First-principles data

| Crystal | Method | Remark | Result |
|---|---|---|---|
| rock-salt TbAs(100) on a β-ThCl₄(001) substrate | r²SCAN+rVV10 with HSE06 band edges | this method failed a lab check: a barrier's change between two metals on one substrate; 4f levels left out | ΦBn 1.14 eV; ΦBp 3.94 eV |
| hexagonal Hf(0001) on cubic YB₁₂(111) | r²SCAN+rVV10 | - | separation work 8.49 J/m^2; shortest distance across the interface 2.43 angstrom; work function of Hf minus that of YB₁₂ -1.41 eV |
| Cr(110)–ZrSiO₄(101) interface | r²SCAN+rVV10 with HSE06 band edges | - | ΦBn 2.23 eV |
| Ru₂P/GaN(10-10) contact | DFT-r2SCAN | - | specific interface energy γi 1.64 J/m^2 |
| Ag/BP(110) contact | r²SCAN with HSE06 band edges | this method failed a lab check: a barrier's change between two contacts on one III–V crystal; this method failed a lab check: a barrier's change between two nitrides or other such compounds on Si or Ge | ΦBn 1.18 eV; ΦBp 0.77 eV |
| B2 YAg(100) on orthorhombic ScAlN₂(010) [wurtzite (10-10)] | r²SCAN+rVV10 | this method failed a lab check: work of separation | separation work 1.93 J/m^2 |
| orthorhombic Ca₂Ge(001) on PbFCl-type LaSF(001) | r²SCAN+rVV10 with HSE06 band edges | - | valence band lineup (Ca₂Ge measured from LaSF) 2.71 eV; conduction band lineup (Ca₂Ge measured from LaSF) 1.05 eV |
| ZrN/3C-SiC(110) contact | r²SCAN with HSE06 band edges | this method failed its lab check | ΦBn 0.51 eV; ΦBp 1.71 eV |
| Au(111)–Hf-terminated SrHfO₃(101) interface | r²SCAN+rVV10 | - | interfacial spacing d 2.31 angstrom |
| ZnₓCd₁₋ₓS (x = 0.5625)–ZnS₁₋ₓTeₓ (x = 0.4375) heterointerface (substrate: GaAs(001)) | HSE06 with spin–orbit coupling | - | conduction band lineup (ZnS₀.₅₆₂₅Te₀.₄₃₇₅ measured from Zn₀.₅₆₂₅Cd₀.₄₃₇₅S) 0.641 eV; valence band lineup (Zn₀.₅₆₂₅Cd₀.₄₃₇₅S measured from ZnS₀.₅₆₂₅Te₀.₄₃₇₅) -1.037 eV; calculated band gap Eg of Zn₀.₅₆₂₅Cd₀.₄₃₇₅S 2.596 eV; calculated band gap Eg of ZnS₀.₅₆₂₅Te₀.₄₃₇₅ 2.200 eV |
| Hg₀.₃₇₅Zn₀.₃₁₂₅Mg₀.₃₁₂₅S₀.₄₃₇₅Se₀.₃₁₂₅Te₀.₂₅–Cd₀.₅₆₂₅Mg₀.₄₃₇₅S₀.₂₅Se₀.₇₅ heterointerface (substrate: InP(001)) | HSE06 with spin–orbit coupling | - | conduction band lineup (Cd₀.₅₆₂₅Mg₀.₄₃₇₅S₀.₂₅Se₀.₇₅ measured from Hg₀.₃₇₅Zn₀.₃₁₂₅Mg₀.₃₁₂₅S₀.₄₃₇₅Se₀.₃₁₂₅Te₀.₂₅) 0.338 eV; valence band lineup (Hg₀.₃₇₅Zn₀.₃₁₂₅Mg₀.₃₁₂₅S₀.₄₃₇₅Se₀.₃₁₂₅Te₀.₂₅ measured from Cd₀.₅₆₂₅Mg₀.₄₃₇₅S₀.₂₅Se₀.₇₅) 0.759 eV; calculated band gap Eg of Hg₀.₃₇₅Zn₀.₃₁₂₅Mg₀.₃₁₂₅S₀.₄₃₇₅Se₀.₃₁₂₅Te₀.₂₅ 1.231 eV; calculated band gap Eg of Cd₀.₅₆₂₅Mg₀.₄₃₇₅S₀.₂₅Se₀.₇₅ 2.328 eV |
| triclinic HfZrO₄(001) [baddeleyite (001)] on chalcopyrite CuBS₂(101) | r²SCAN+rVV10 | - | separation work 1.19 J/m^2; shortest distance across the interface 1.31 angstrom; interface dipole barrier -0.46 eV |
| cubic SrPd₂(100) on η′-Cu₆Sn₅(001) | r²SCAN+rVV10 | - | separation work 2.36 J/m^2; shortest distance across the interface 2.43 angstrom; work function of SrPd₂ minus that of Cu₆Sn₅ -0.63 eV |
| TcY/a-Al₂O₃ | r²SCAN with HSE06 band edges | a learned potential made the glass; doubtful | ΦBp 4.997 eV |
| Nb₃Ir/a-Al₂O₃ | DFT-r2SCAN | a learned potential made the glass | vacuum work function of the separated metal slab 3.831 eV; work of separation W_sep without relaxation 2.891 J/m^2 |
| hexagonal CdSe(10-10) on hexagonal Na₃P(0001) | r²SCAN+rVV10 | - | separation work 0.86 J/m^2; shortest distance across the interface 2.52 angstrom; interface dipole barrier 2.38 eV |